Simulation summary

crystal & symmetry & theory & density of states N(E) averaged over approximately E_F ± 0.2 eV [states/eV per atom] \\
\hline
NbTi2SiGe5 & #5 & r2SCAN & 0.315 \\